With MACE-MPA-0 (machine-learned potential), we obtain for orthorhombic NbPtNi (No. 44) an E_form of -0.51 eV atom⁻¹.

Calculations on hexagonal WPCl (No. 187) with DFT-LDA (remark: doubtful: it includes the strain energy of another functional's geometry) yield an E_form of -0.15 eV atom⁻¹.

With DFT (PBEsol), we obtain for cubic ordered InSb0.5As0.5 (No. 216) an E_form of -0.12 eV atom⁻¹.

Calculations on orthorhombic ordered In0.5Al0.5Sb (No. 26) with r²SCAN+D3(BJ) (remark: doubtful: it includes the strain energy of another functional's geometry) yield an E_form of -0.20 eV atom⁻¹.

Calculations on hexagonal Mg2Zr3O8 (No. 186) with RPBE (remark: doubtful: it includes the strain energy of another functional's geometry) yield an E_form of -2.97 eV atom⁻¹.

With PBE+D3(BJ), we obtain for tetragonal ordered Cd0.5Zn0.5O (No. 115) (remark: doubtful: it includes the strain energy of another functional's geometry) an E_form of -1.17 eV atom⁻¹.

Measurements on SiC (P63mc) find a formation enthalpy of -66.6 kJ/mol (4H). With SCAN, we obtain for 4H-SiC (remark: doubtful: it includes the strain energy of another functional's geometry) an E_form of -0.34 eV atom⁻¹.

Calculations on orthorhombic Ge3SSe2 (No. 71) with DFT (PBEsol) yield an E_form of -0.26 eV atom⁻¹.

With DFT (PBEsol), we obtain for tetragonal double perovskite Sr2GaSbO6 an E_form of -2.35 eV atom⁻¹.

Calculations on trigonal TiPt2SeTe5 (No. 156) with PBE+D3(BJ) yield an E_form of -0.52 eV atom⁻¹.

Calculations on SrPbHf2O6 (P4/mmm) with DFT-LDA yield an E_form of -3.32 eV atom⁻¹.

With DFT (PBE), we obtain for trigonal ordered W0.5Mo0.5Al5 (No. 149) an E_form of -0.20 eV atom⁻¹.

Calculations on rhombohedral TaSi4CGe4 (No. 160) with PET-MAD-S 1.6 (machine-learned potential) yield an E_form of 0.33 eV atom⁻¹.

Calculations on monoclinic LuScTa2O8 (No. 3) with r2SCAN meta-GGA yield an E_form of -3.56 eV atom⁻¹.

With DFT (PBE), we obtain for tetragonal YNi4Ge2 (No. 136) an E_form of -0.53 eV atom⁻¹.

Calculations on hexagonal ordered V5Sn1.5Si1.5 (No. 189) with r2SCAN meta-GGA yield an E_form of -0.15 eV atom⁻¹.

With DFT (PBE), we obtain for a two-dimensional crystal of SnSSe an E_form of -0.30 eV atom⁻¹.

With DFT (PBEsol), we obtain for monoclinic PdPtBr4 (No. 7) an E_form of -0.41 eV atom⁻¹.

Experiment gives GeO2 (phase not stated) a formation enthalpy of -580 kJ/mol (298 K). Calculations on β-quartz GeO2 with DFT (PBE) yield an E_form of -1.50 eV atom⁻¹.

With DFT (PBEsol), we obtain for Ni2NCl (P-4m2) an E_form of 0.04 eV atom⁻¹.

Calculations on monoclinic Y2GeSiO7 (No. 8) with SCAN (remark: doubtful: it includes the strain energy of another functional's geometry) yield an E_form of -3.22 eV atom⁻¹.

Calculations on trigonal InAlNAs (No. 156) with DFT (PBEsol) yield an E_form of -0.16 eV atom⁻¹.

With MACE-MPA-0+D3(BJ) (machine-learned potential), we obtain for lithium formate monohydrate (LiCH3O3) an E_form of -1.42 eV atom⁻¹.

With PET-OMAD-S+D3(BJ) (machine-learned potential), we obtain for orthorhombic MgZnSnSe4 (No. 39) an E_form of -0.61 eV atom⁻¹.

With PET-OMat-S (machine-learned potential), we obtain for ZrNbSiGe (Pmm2) an E_form of -0.40 eV atom⁻¹.

Calculations on trigonal FeCo3 (No. 164) (P-3m1-ordered, unlike-pair fraction 25%) with DFT (PBEsol) yield an E_form of 0.05 eV atom⁻¹.

With SCAN, we obtain for orthorhombic Mn6Pt5Ni (No. 47) (remark: doubtful: it includes the strain energy of another functional's geometry) an E_form of -0.64 eV atom⁻¹.

With DFT (PBE), we obtain for SrAl2HfO6 (R32) an E_form of -3.00 eV atom⁻¹.

Calculations on LaNbO4 (P2/c) with DFT (PBEsol) yield an E_form of -3.21 eV atom⁻¹.

With DFT (PBE), we obtain for hexagonal TaReS2Te2 (No. 187) (remark: doubtful: it includes the strain energy of another functional's geometry) an E_form of -0.19 eV atom⁻¹.

With DFT (PBEsol), we obtain for rhombohedral ordered ZnSe0.4Te0.6 (No. 160) (remark: doubtful: it includes the strain energy of another functional's geometry) an E_form of -0.46 eV atom⁻¹.

With PET-MAD-S 1.6 (machine-learned potential), we obtain for Hg4ZnS5 (R3m) an E_form of -0.36 eV atom⁻¹.